DFT results

We ran HSE06+D3(BJ)//r2SCAN+rVV10 on a 4-atom Ru cluster on bare rutile TiO2(110) (lowest form found, unreacted with the surface) (remark: the same calculation in r2SCAN+rVV10 missed its lab check; the intact adatom is only metastable; depends on the slab's thickness) and found that its binding energy per atom against isolated adatoms (positive if bound) is 1.20 eV.